DFT results

| crystal | system | functional | remark | cell length a [Å] |
|---|---|---|---|---|
| vacancy-compensated Be-substituted B1-AlN (dopant cation fraction 12.5%, 4.17% of N sites empty) | cell and ions relaxed to zero stress, single Al42Be6N46 SQS cell | r²SCAN+rVV10 | not checked against measurements | 4.024 |